At the HSE06 on r²SCAN geometries level, an O atom (bonded to 2 In and 1 Ga; 2.22 Å from the defect) at interstitial H (charge +1; as a hydroxyl; nearest metals In at 2.5 Å, Zn at 2.6 Å, In at 2.6 Å, Zn at 2.7 Å and Ga at 2.9 Å) in InGaZnO4 in a low-density amorphous state at 5.53 g/cm³ (remark: such values missed their lab check; a learned potential made the glass; includes a lasting rearrangement of the glass) shows a ¹⁷O quadrupolar coupling constant C_Q of 5.75 MHz.